Simulation summary

When gaseous TaI⁺ (quartet, cation of: tantalum monoiodide) is calculated with B2GP-PLYP-D3(BJ)//ωB97X-D3(BJ) (remark: the doublet is spin-contaminated, so the true gap may differ much), the electronic energy of the doublet relative to the quartet is 0.33 eV.

We ran r2SCAN with HSE06 band edges on Cd substituting for Ga in gallium mononitride (GaN) (remark: this method missed its lab check) and found that its highest stable charge is 0.00 e and its lowest stable charge is -1 e.

We ran PBEsol + defect scattering theory on substitutional F (F_Al) in the off-centre configuration in niobium trialuminide (Al3Nb) (I4/mmm) (the 4d Al site, D022 structure) (remark: not checked against measurements; only the initial slope, as a whole at.% may add far less) and found that its residual resistivity in the dilute limit (averaged over directions) is 244 μΩ cm per at.%.

When the reaction SiMe3(NMe2) → SiC4H12N* + CH3* (SiMe3(NMe2) = (dimethylamino)trimethylsilane) on bare Mo(110) (1.12 nm² cell, gas at 10 Pa) is calculated with transition-state theory on rev-vdW-DF2//r2SCAN+rVV10 (remark: this method missed its lab check on sticking probabilities; the product can fall back, so it assumes a further step that takes 1 s; with estimated vibrations), the log10 of the net rate per site in s⁻¹, ignoring competing reactions (150 °C) is 3.9, the log10 of the net rate per site in s⁻¹, ignoring competing reactions (250 °C) is 2.6, the log10 of the net rate per site in s⁻¹, ignoring competing reactions (350 °C) is 0.7 and the log10 of the net rate per site in s⁻¹, ignoring competing reactions (450 °C) is -1.6.

We ran a collision-limit estimate on ωB97M-V//PBE0-D3(BJ) on the gas-phase reaction Ga(hfac)3 → Ga(hfac)2 + hfac (hfac: hexafluoroacetylacetonato) (remark: not checked against measurements) and found that its log10 of an upper bound on the high-pressure rate constant in s⁻¹ (200 °C) is -22.5, its log10 of an upper bound on the high-pressure rate constant in s⁻¹ (300 °C) is -14.8 and its log10 of an upper bound on the high-pressure rate constant in s⁻¹ (400 °C) is -9.3.

We ran B2GP-PLYP-D3(BJ)//ωB97X-D3(BJ) on the gas-phase dissociation Hf(iPr)Cl3 → HfCl3 + iPr (remark: not checked against measurements) and found that its bond dissociation energy at 0 K is 3.08 eV.

When an unsupported 6-cation-layer HfO2 (101) slab cleaved from the tetragonal P42/nmc phase (indexed on a 3.6 × 3.6 × 5.2 Å cell, bare, doped with 2 Sc for Hf and 1 O vacancy per 45 Å² cell, dopants in the second cation layer) is calculated with one-shot HSE06 on r2SCAN+rVV10 orbitals and geometries (remark: not checked against measurements; the doped film is only metastable), the solution energy (taking up bixbyite Sc2O3 and giving off monoclinic HfO2) is -0.219 eV per Sc.

When the reaction Al(EtCp)Cl* → AlCl* + (EtCp)* on Al-terminated RuAl(100) is calculated with RPBE//rev-vdW-DF2 (remark: no saddle, and the path may rise further), the energy of the proposed path's top above the adsorbed reactant is 0.45 eV.

We ran DFT (r2SCAN) on wurtzite GaN with Sc on 41.7% of the cation sites ((0001) film at 0% biaxial strain, one quasi-random Ga28Sc20N48 cell, single domain) (remark: the same calculation in r2SCAN+rVV10 missed its lab check) and found that its piezoelectric constant d33,f of a clamped film (along its normal) is 9.08 pm/V.

When SiH2CH2CHCH2(ads) on NiSi2(111) with Si termination is calculated with optB88-vdW//rev-vdW-DF2 (remark: the same calculation in rev-vdW-DF2 missed its lab check), the formation energy (against CH4(g), SiH4(g) and H2(g)) is 1.55 eV.

When the W_n cluster (n = 2) on Si(100)-(2×1) precovered with one NH2 + H pair per dimer, all NH2 on a single side of the dimer row (lowest form found, including any reaction with the surface) is calculated with rev-vdW-DF2 (remark: the same calculation in r2SCAN+rVV10 missed its lab check; an atom lies within the surface; may include a change of the surface itself; includes the cost of raising sunken adatoms to the surface; it reacts with the surface, and a lower structure may well be missing), the binding energy per atom against isolated adatoms (positive if bound) is 0.96 eV.

We ran DFT (r2SCAN) on a Zn atom (bonded to 4 O and 1 H; to 4 O without the defect; 1.88 Å from the defect) at an O vacancy holding one H (charge +1; as H on metal; the missing O was bonded to 2 Ga and 1 Zn; nearest metals Ga at 1.8 Å, Zn at 2.0 Å, Ga at 2.5 Å, Zn at 3.1 Å and Ga at 3.3 Å) in amorphous Ga-Zn mixed oxide with a molar Ga-to-Zn ratio of 2:1 (remark: not checked against measurements; a learned potential made the glass; without the cell's charged background, about 0.2 eV higher per unit of positive charge; with the core hole its sign may differ) and found that its initial-state Zn 1s binding-energy shift (relative to its element's mean in the defect-free film) is 0.17 eV and its initial-state Zn 1s binding-energy shift (relative to the same atom without the defect) is 0.57 eV.